Simulation summary

CaMgTe2 (R-3m, No. 166)
functional: DFT-PBEsol
remark: without LO-TO splitting
ω_max(Γ): 246 cm-1

AcZn2PAs2N2 (Fmm2, No. 42)
functional: DFT-PBEsol
mean density of states in a window of roughly ±0.4 eV centred on E_F: 0.130 states/eV per atom

LiHfIrSn (F-43m)
functional: DFT-PBEsol
static dielectric constant κ: 26.0

B2PAs (Pmc2_1, No. 26), +2.4% biaxial (001) strain at constant perpendicular cell length
functional: PET-OMat-S (machine-learned potential)
remark: without LO-TO splitting
ω_max(Γ): 723 cm-1

FeB (Cmcm, No. 63), +2.4% biaxial (001) strain at constant perpendicular cell length
functional: DFT-PBEsol
frequency of the lowest Γ-point optical mode (negative values denote imaginary frequencies): 216.2 cm-1

Pd2InHf (P4/mmm, No. 123)
functional: TPSS
average volume per atom: 18.0 Å^3/atom

Y2AsO2 (I4/mmm, No. 139)
functional: DFT-PBEsol
heat of formation: -2.76 eV per atom

LaGaF6 (Fm-3m, No. 225)
functional: DFT-HSE06
calculated E_g (direct): 8.932 eV

Ag4AuSn (C2, No. 5), uniaxially strained by -3.6% along [001], zero transverse strain
functional: DFT-PBEsol
calculated VBM–CBM gap: 0.00 eV

SrBi2HfO6 (R3, No. 146), 3 GPa
functional: DFT-r2SCAN
remark: without LO-TO splitting
ω_max(Γ): 643 cm-1

HgCd3SeTe3 (P3m1, No. 156)
functional: DFT (LDA)
Hill-averaged shear modulus G_H: 14.34 GPa
Hill Young's modulus E_H: 39.05 GPa
elastic stiffness c11: 67.03 GPa
elastic stiffness c12: 40.27 GPa
elastic stiffness c13: 32.65 GPa
elastic stiffness c33: 78.66 GPa

AuBiS2 (R-3m, No. 166), -0.75% biaxial strain parallel to (0001)
functional: DFT-r2SCAN
frequency of the lowest Γ-point optical mode (negative values denote imaginary frequencies): 40.42 cm-1
average high-frequency dielectric constant: 8.778
isotropically averaged refractive index n(λ → ∞): 2.963

Hf3S (R-3c)
functional: rev-vdW-DF2
average volume per atom: 20.6 Å^3/atom

Mg2PtZn (Fm-3m)
functional: DFT-r2SCAN
mass density: 7.978 g/cm3
⟨d_NN⟩: 2.754 Å
unit cell dimension a: 6.360 Å
mean distance d_avg of the 12 nearest atoms from the Zn site: 2.896 Å

NbZr3N4 (Pmmm, No. 47), using the HfZr3N4 cell parameters
functional: DFT-PBEsol
mean density of states in a window of roughly ±0.2 eV centred on E_F: 0.362 states/eV per atom

Pb2SiGe2C (P3m1, No. 156)
functional: HSE03
average volume per atom: 23.7 Å^3/atom

Zr2Zn2GaSn (P-6m2, No. 187)
functional: DFT-HSE06
average volume per atom: 18.4 Å^3/atom

Cs2CdSnCl6 (Fm-3m)
functional: DFT-PBEsol
electron band mass: 0.31 m0

CsRbTe2 (Pmc2_1, No. 26)
functional: optB88-vdW
average volume per atom: 42.1 Å^3/atom

Sr2Ru4Ge2AsP (Amm2, No. 38)
functional: DFT-PBEsol
isotropic aggregate V_P: 4.897 km/s
transverse wave speed c_T in a polycrystalline solid: 2.919 km/s
θ_D from the mean sound velocity: 365.5 K

Ag3TaS2Te2 (C2, No. 5)
functional: DFT-PBEsol
mean distance d_avg of the 4 nearest atoms from the Ta site: 2.456 Å

Nb2O5 (P-1, No. 2), using the V2O5 cell parameters
functional: HSE06+D3(BJ)
maximum phonon frequency at Γ (simulation cell): 1033 cm-1

Na2LaBiS4 (P2/m, No. 10), under uniaxial strain of +0.5% in the [100] direction
functional: DD-r2SCANH
calculated VBM–CBM gap: 3.02 eV

RuAgZn2 (Fm-3m, No. 225)
functional: DFT-r2SCAN
ρ(300 K): 5.3 μΩ·cm

NbTe2 (R3m, No. 160)
functional: DFT-HSE06
calculated VBM–CBM gap: 0.00 eV
experiment: NbTe2 (phase not stated): band gap 0 eV (metallic, no gap)

Ga5N2As3 (R3m, No. 160), using the Ga5N2P3 cell parameters
functional: vdW-DF-cx
mean density of states in a window of roughly ±0.2 eV centred on E_F: 0.059 states/eV per atom

MgZn5S3Se3 (P3m1, No. 156)
functional: DFT-PBEsol
remark: without LO-TO splitting
ω_max(Γ): 379 cm-1

Se (C2/c, No. 15)
functional: rev-vdW-DF2
unit cell dimension a: 5.646 Å
lattice parameter b: 8.181 Å
unit cell dimension c: 5.261 Å
mass density: 4.556 g/cm3
⟨d_NN⟩: 2.291 Å
conventional unit cell angle β: 108.6 degrees
experiment: Se (hexagonal-rhombohedral (grey, metallic), P3121): density 4.82 g/cm³

ZrHf3CN3 (Amm2, No. 38)
functional: TM
average volume per atom: 11.8 Å^3/atom

CaMgPd2Ge2 (P-3m1, No. 164)
functional: DFT-r2SCAN
ab-plane electron-phonon resistivity at 300 K: 18.34 μΩ·cm
c-axis electron-phonon resistivity at 300 K: 101.9 μΩ·cm
λ: 0.799
mean free path of electrons at 300 K: 5.669 nm

IrPt2Al2 (P-3m1, No. 164), 10 GPa
functional: PET-OMAD-S (machine-learned potential)
average volume per atom: 14.3 Å^3/atom

Ti4Mg3 (P6/mmm)
functional: PET-MAD-S 1.6 (machine-learned potential)
heat of formation: 0.31 eV per atom